Simulation summary

According to r²SCAN+rVV10, the reaction Zn-O + HCl → Zn-Cl + H-O of one molecule with one Zn-O bond in vitreous InGaZnO4 (1.92 Å reactive Zn–O bond, one picked for a low TS, attacked Zn: 4 O neighbours, leaving-group O: 2 Ga and 1 Zn neighbours at 122° and 123° to the bond, product state) (remark: a learned potential made the glass; other bonds change too; the molecule falls apart with no barrier; the attacked bond doesn't fully break) has a Bader charge on the attacked Zn atom of 1.29 e, a Bader effective charge of the departing O atom of -1.32 e, a Bader charge of the chlorine from the molecule of -0.67 e and a Bader effective charge of the H atom that undergoes transfer of 0.64 e.